ZnFeInO4 (No. 187) by r2SCAN+U -> D_calc 6.00 g/cm3, energy relative to competing phases 11 meV per atom
YMoN2 (Pnma) by r2SCAN+DMFT at 600 K -> magnetic-ion character at the poorer band edge in DMFT, set to 0 if gapless or if a wide band determines the gap 0.00 %
GdSbO3 (Pnma) by DFT (r2SCAN) -> site magnetic moment (max.) 6.87 μB, saturation magnetic polarisation Js 0.00 T, energy of the lowest non-ferromagnetic order relative to the ferromagnetic state -3 meV per magnetic atom
V3Te2 (I4/mmm) by r2SCAN+rVV10 -> site magnetic moment (max.) 1.40 μB, saturation magnetic polarisation Js 0.10 T, absolute spin polarisation at the Fermi level 5 %, energy of the lowest non-ferromagnetic order relative to the ferromagnetic state -21 meV per magnetic atom
CaY2Ag2O5 (P21/m) by DFT (r2SCAN) -> heat of formation -2.6 eV per atom
Cu3In3Ga2P2S6 (No. 112) by hybrid DFT (HSE06) -> calculated Eg 1.6 eV
Cu2P4S11 (No. 5) by TASK -> calculated direct–fundamental bandgap difference (TASK) 0.09 eV
Fr2InCmCl6 (No. 225) by HSEsol (remark: the magnetic order is undecided) -> site magnetic moment (max.) 6.67 μB, saturation magnetic polarisation Js 0.22 T, energy of the lowest non-ferromagnetic order relative to the ferromagnetic state 0.0 meV per magnetic atom
SrCaHf2O6 (No. 26) by hybrid DFT (HSE06) -> calculated Eg 6.0 eV
CaSn2As2 (R-3m) by r2SCAN+rVV10 -> rigidity modulus 36 GPa, modulus of elasticity 86 GPa
HfRu2Te6 (No. 14) by r2SCAN+rVV10 -> net spin moment 0.0 μ_B/atom
MnZr3N5 (P2/m) by DFT (r2SCAN) -> volume 13 A^3/atom
Fe2P3O10Cl (C2) by DFT (r2SCAN) -> site magnetic moment (max.) 3.79 μB, saturation magnetic polarisation Js 0.00 T, energy of the lowest non-ferromagnetic order relative to the ferromagnetic state -28 meV per magnetic atom
Fe32AsS31 (No. 99) by DFT (r2SCAN) -> volume 20 A^3/atom
Ca2TiF6 (No. 164) by r2SCAN+U -> volume 13 A^3/atom
MgTi4Mn2 (No. 139), double counting: fixed, bands: r2scan, kelvin: 600 by r2SCAN+DMFT at 600 K with a fixed double counting, paramagnetic -> energy gap from paramagnetic DMFT 0.0 eV, maximum single-axis long-lived local moment of the paramagnetic phase from DMFT 1.90 μB, largest equal-time local moment ⟨m_z²⟩^(1/2) from dynamical mean-field theory (DMFT) 2.65 μB